Computed values

DFT (PBEsol) gives AlIn₃P₃Sb (Amm2) (on the lattice of Ga3AlP3Sb) a computed energy band gap of 0.7 eV.
SevenNet-0 (machine-learned potential) predicts that Zr₂SrBaO₆ (Amm2) (+3.6% biaxial strain in the (001) plane) has a ΔE vs. the undeformed cell of 32.09 meV atom⁻¹ and a mean biaxial stress (tension positive) of 8.995 GPa.
DFT (PBEsol) predicts that LaRhSi3 (I4mm) (remark: without LO-TO splitting) has a maximum zone-center phonon frequency (no LO-TO splitting) of 368 cm-1.
r2SCAN meta-GGA gives Ga₄SbAs₃ (P3m1) a volume per atom of 24 Å³ per atom.
DFT (PBEsol) gives GaMgLi₂ (P6₃/mmc) a C33 of 60.56 GPa, a C44 of 5.12 GPa and a Poisson's ratio (Voigt–Reuss–Hill average) of 0.324.
DFT (PBE) predicts that NbPtSSe3 (P3m1) has a density of states within about 0.2 eV of the Fermi energy of 0.475 states/eV per atom.
DFT (PBE) gives Ag2TaNbO6 (R3) (+1% biaxial strain in the (11-20) plane) a volume per atom of 13 Å³ per atom.
AM05 gives Mo₂V₂Ge₃Si₅ (Amm2) (on the lattice of Nb2Mo2Ge3Si5) a density of states within about 0.4 eV of the Fermi energy of 0.377 states/eV per atom.
DFT (PBEsol) gives ZnLi₃ (Fm3̄m) (on the lattice of Li3Au) (remark: doubtful) a mean NN distance of 2.709 angstrom and a ⟨dNN⟩ (Zn site, 8-fold coordination) of 2.709 angstrom.
r2SCAN meta-GGA gives AlSb (F-43m) (+1.5% biaxial strain in the (111) plane) a ΔE vs. the undeformed cell of 4.617 meV atom⁻¹ and a mean biaxial stress (tension positive) of 1.790 GPa.
LDA (VWN)+U gives MnGeS₂ (C2/m) a maximum local spin moment of 4.457 μB.
DFT (PBE) gives Sn₂CuAg (P3m1) a computed energy band gap of 0.0 eV.